Calculated properties

HSE06 predicts that Fe in an interstitial position in m-HfO2 (ground-state configuration in each charge state) (remark: the supercell may bias an open shell's anisotropy; not checked against measurements) has an ε(+2/+1) − E_VBM at ΔV/V = -1.5% (hydrostatic) of 3.452 eV, an ε(+2/+1) − E_VBM at ΔV/V = +1.5% (hydrostatic) of 3.471 eV, a defect level E(+2/+1) − Ev, (001) biaxial strain of -2% of 3.484 eV, a defect level E(+2/+1) − Ev, (001) biaxial strain of +2% of 3.489 eV, an ε(+2/+1) − E_VBM under [100] uniaxial stress at -1% strain of 3.495 eV and an ε(+2/+1) − E_VBM under [100] uniaxial stress at +1% strain of 3.413 eV.
HSE06 predicts that the N–N complex (N_{O}–N_{O}) in HfZrO4 (space group Pc) (ordered alloy, lowest-energy configuration for each charge state) (remark: the spin is unsure; the supercell may bias an open shell's anisotropy; its two charges lie on unlike sites or axes; not checked against measurements) has an ε(+3/+2) − E_VBM at ΔV/V = -1.5% (hydrostatic) of 1.895 eV, an ε(+3/+2) − E_VBM at ΔV/V = +1.5% (hydrostatic) of 2.077 eV, a defect level E(+3/+2) − Ev, (001) biaxial strain of -2% of 1.737 eV, a defect level E(+3/+2) − Ev, (001) biaxial strain of +2% of 2.356 eV, an ε(+3/+2) − E_VBM under [100] uniaxial stress at -1% strain of 1.872 eV and an ε(+3/+2) − E_VBM under [100] uniaxial stress at +1% strain of 2.091 eV.
HSE06 gives Se on Si's site next to Zn on Si's site in diamond cubic Si (space group Fd-3m) (in its lowest form at each charge) an ε(+1/0) − E_VBM at ΔV/V = -1.5% (hydrostatic) of 0.029 eV, an ε(+1/0) − E_VBM at ΔV/V = +1.5% (hydrostatic) of 0.049 eV, a charge transition level ε(+1/0) relative to the VBM at -2% biaxial strain in the (001) plane, most favorable defect orientation of 0.018 eV, a (+1/0) charge transition level above the VBM at -1% strain under uniaxial stress along [110], most favorable defect orientation of 0.015 eV and a (+1/0) charge transition level above the VBM at +1% strain under uniaxial stress along [110], most favorable defect orientation of 0.031 eV.
HSE06 gives Cl on O's site next to interstitial F in monoclinic ZrO2 (space group P21/c) (in its lowest form at each charge) (remark: the supercell may bias an open shell's anisotropy; not checked against measurements) an ε(0/-1) − E_VBM at ΔV/V = -1.5% (hydrostatic) of 5.053 eV, an ε(0/-1) − E_VBM at ΔV/V = +1.5% (hydrostatic) of 4.983 eV, a defect level E(0/-1) − Ev, (001) biaxial strain of -2% of 5.131 eV, a defect level E(0/-1) − Ev, (001) biaxial strain of +2% of 4.932 eV, an ε(0/-1) − E_VBM under [100] uniaxial stress at -1% strain of 5.057 eV and an ε(0/-1) − E_VBM under [100] uniaxial stress at +1% strain of 4.964 eV.
HSE06 gives Cu on B's site in cubic BAs (space group F-43m) (in its lowest form at each charge) (remark: not checked against measurements) an ε(-1/-2) − E_VBM at ΔV/V = -1.5% (hydrostatic) of 1.004 eV, an ε(-1/-2) − E_VBM at ΔV/V = +1.5% (hydrostatic) of 1.001 eV, a charge transition level ε(-1/-2) relative to the VBM at -2% biaxial strain in the (001) plane, most favorable defect orientation of 0.983 eV, a charge transition level ε(-1/-2) relative to the VBM at +2% biaxial strain in the (001) plane, most favorable defect orientation of 0.955 eV and a (-1/-2) charge transition level above the VBM at +1% strain under uniaxial stress along [110], most favorable defect orientation of 0.992 eV.
HSE06 predicts that N on O's site next to Si on La's site in hexagonal La2O3 (space group P-3m1) (in its lowest form at each charge) (remark: its two charges lie on unlike sites or axes; not checked against measurements) has an ε(0/-2) − E_VBM at ΔV/V = -1.5% (hydrostatic) of 4.839 eV, an ε(0/-2) − E_VBM at ΔV/V = +1.5% (hydrostatic) of 4.737 eV, a defect level E(0/-2) − Ev, (001) biaxial strain of -2% of 5.021 eV, a defect level E(0/-2) − Ev, (001) biaxial strain of +2% of 4.459 eV, a (0/-2) charge transition level above the VBM at -1% strain under uniaxial stress along [100], most favorable defect orientation of 4.768 eV and a (0/-2) charge transition level above the VBM at +1% strain under uniaxial stress along [100], most favorable defect orientation of 4.745 eV.
HSE06 gives the N–Hf complex (N_{i}–Hf_{Al}) in AlN (ground-state configuration in each charge state) (remark: not checked against measurements) an ε(+1/0) − E_VBM at ΔV/V = -1.5% (hydrostatic) of 1.828 eV, an ε(+1/0) − E_VBM at ΔV/V = +1.5% (hydrostatic) of 1.845 eV, a defect level E(+1/0) − Ev, (001) biaxial strain of -2% of 2.089 eV, a defect level E(+1/0) − Ev, (001) biaxial strain of +2% of 1.596 eV, a (+1/0) charge transition level above the VBM at -1% strain under uniaxial stress along [100], most favorable defect orientation of 1.944 eV and a (+1/0) charge transition level above the VBM at +1% strain under uniaxial stress along [100], most favorable defect orientation of 1.821 eV.
HSE06 predicts that the Mo–Al complex (Mo_{In}–Al_{In}) in bixbyite In2O3 (space group Ia-3) (ground-state configuration in each charge state) (remark: the supercell may bias an open shell's anisotropy; its two charges lie on unlike sites or axes; not checked against measurements) has an ε(+3/+2) − E_VBM at ΔV/V = -1.5% (hydrostatic) of 1.593 eV, an ε(+3/+2) − E_VBM at ΔV/V = +1.5% (hydrostatic) of 1.678 eV, a charge transition level ε(+3/+2) relative to the VBM at -2% biaxial strain in the (001) plane, most favorable defect orientation of 1.534 eV, a charge transition level ε(+3/+2) relative to the VBM at +2% biaxial strain in the (001) plane, most favorable defect orientation of 1.633 eV, a (+3/+2) charge transition level above the VBM at -1% strain under uniaxial stress along [110], most favorable defect orientation of 1.616 eV and a (+3/+2) charge transition level above the VBM at +1% strain under uniaxial stress along [110], most favorable defect orientation of 1.641 eV.
HSE06 gives a substitutional Mo dopant in Ge (ground-state configuration in each charge state) (remark: the spin is unsure) an ε(0/-1) − E_VBM at ΔV/V = -1.5% (hydrostatic) of 0.713 eV and a charge transition level ε(0/-1) relative to the VBM at -2% biaxial strain in the (001) plane, most favorable defect orientation of 0.575 eV.
HSE06 predicts that Rh in an interstitial position in α-Al2O3 (ground-state configuration in each charge state) (remark: the supercell may bias an open shell's anisotropy; not checked against measurements) has an ε(+2/+1) − E_VBM at ΔV/V = -1.5% (hydrostatic) of 3.948 eV, an ε(+2/+1) − E_VBM at ΔV/V = +1.5% (hydrostatic) of 3.938 eV, a defect level E(+2/+1) − Ev, (001) biaxial strain of -2% of 3.949 eV, a defect level E(+2/+1) − Ev, (001) biaxial strain of +2% of 3.694 eV, a (+2/+1) charge transition level above the VBM at -1% strain under uniaxial stress along [100], most favorable defect orientation of 3.959 eV and a (+2/+1) charge transition level above the VBM at +1% strain under uniaxial stress along [100], most favorable defect orientation of 3.926 eV.